DFT results

Formula; System; Theory; Remark; Result
Na at the Cu(111)/bcc Ta(110) coincidence interface; substitutional solute, most open Cu site, 0.78 nm² of interface per solute atom, 14:10 commensurate surface cells, in-plane rotation 10.2°, tantalum strained 3.1% and -2.7%; r²SCAN; "not checked against measurements; an idealized interface, with no sites tried inside the Ta"; segregation energy from substitutional solution in bulk copper (negative when the solute is bound) 0.21 eV
Mn at the Σ7 (0001) twist grain boundary in hcp Ru; substituting for Ru, 2.26 solute atoms per nm²; PBEsol + Landauer transport; "the same calculation in r2SCAN missed its lab check on pure metals' clean boundaries; the functionals differ widely on the added resistance; what a magnetic solute adds depends strongly on the functional; may not be converged"; "spin-resolved specific resistance (spin up) 1.31 fΩ m²; spin-down areal resistance 1.42 fΩ m²"
amorphous oxide with a metal composition of In:Ga:Zn = 5:1:3; O atom (bonded to 2 In and 2 Zn at 1.93 to 2.26 Å), defect-free, melt-quenched sample 5; r2SCAN with semicore states; "such values missed their lab check; a learned potential made the glass"; C_Q(¹⁷O) 2.60 MHz
monoclinic ZrO2(-111) with a bridging hydroxyl coverage of 4.5 OH/nm²; "reaction O-Zr(C5H5)(NMe2)2* + O3 → O-Zr(C5H5)(NMe2)(NMeCH2-OOOH)* (oxidant's insertion; following O-H* + ZrCp(NMe2)3 → O-Zr(C5H5)(NMe2)2* + HNMe2; the grafted Zr is bonded to two O of the surface), periodic surface cell, 1.33 nm²"; transition-state theory on RPBE//r2SCAN+rVV10; "not checked against measurements; a barrierless path may exist; a lower path may exist; a spin crossing wasn't calculated; an electron probably moves on adsorption; one determinant describes ozone poorly; other bonds change too; the surface has already gained unpaired spins"; "log10 k (s⁻¹) for barrier crossing from the adsorbed state, 100 °C 4.7; log10 k (s⁻¹) for barrier crossing from the adsorbed state, 200 °C 6.4"